Computed values

[DFT-PBE] Sn, slab model of the (100) surface, thickness ≈ 12 Å, In substituted for the outermost Sn (remark: doubtful: the k-mesh, or the interpolation on it, may be too coarse): N(E) within ~0.2 eV of EF = 0.541 states/eV per atom
[DFT-PBE] monoclinic PdAu₃ (C2/m, no. 12), (100) surface, film thickness 9.4 Å: N(E) within ~0.2 eV of EF = 0.400 states/eV per atom
[DFT-PBEsol] rhombohedral CoFe (R-3m, no. 166): N(E) within ~0.2 eV of EF = 1.332 states/eV per atom, mean magnitude of the group velocity on the Fermi surface = 2.679 10⁵ m/s, spin polarization ratio near the Fermi energy = -23.65 %, largest single-site spin moment (m_max) = 2.277 Bohr magnetons; vs experiment: Fe0.5Co0.5 (alloy): ordered moment = 2.9 μB (for Fe, neutron diffraction)
[DFT-r2SCAN] cubic PaSO (F-43m, no. 216), (110) surface, film thickness 4.2 Å: N(E) within ~0.2 eV of EF = 1.704 states/eV per atom
[DFT-PBE] orthorhombic Ba₃SrBi₂ (Immm, no. 71), (100) surface, film thickness 8.0 Å: N(E) within ~0.2 eV of EF = 0.690 states/eV per atom
[DFT (LDA)] CrB-type MoB, (001) surface, film thickness 7.7 Å: N(E) within ~0.2 eV of EF = 0.674 states/eV per atom
[DFT-r2SCAN] rock-salt HfC (Fm-3m): N(E) within ~0.2 eV of EF = 0.118 states/eV per atom
[DFT-PBEsol] Pt (Fm-3m), (111) surface, 15.9 Å film: N(E) within ~0.2 eV of EF = 1.876 states/eV per atom